[DFT-PBEsol] fluorite-type AuGa2, (111) surface plane, film thickness 14.0 Å: surface energy = 0.80 J m-2
[hybrid DFT (HSE06)] BaMg2Ag2Ga2 (R-3m), (10-11) surface, 11.6 Å film (remark: doubtful: it includes the strain energy of another functional's geometry): surface energy = 0.90 J m-2
[r2SCAN+SOC] Hf2 S3 (R-3), (11-20) surface plane, film thickness 12.1 Å (remark: doubtful: it includes the strain energy of another functional's geometry): surface energy = 0.87 J m-2
[r2SCAN+D3(BJ)] Li1 O6 Si2 Ti1 (C2/c), (001) surface plane, film thickness 7.4 Å: surface energy = 1.91 J m-2
[MACE-MPA-0 (machine-learned potential)] Co1 Ni1 Si2 Ti2 (Pmc21), (010) surface plane, film thickness 20.7 Å: surface energy = 2.57 J m-2
[DFT (r2SCAN)] Cr2 Fe5 (I4/mmm), (001) surface plane, film thickness 9.6 Å: surface energy = 3.24 J m-2
[r2SCAN+D3(BJ)] Ag1 Y3 Zn2 (P4/mmm), (110) surface plane, film thickness 5.0 Å: surface energy = 1.35 J m-2
[SOGGA] Ir1 La1 P2 Ru1 (P4/nmm), (100) surface plane, film thickness 8.4 Å (remark: doubtful: it includes the strain energy of another functional's geometry): surface energy = 1.74 J m-2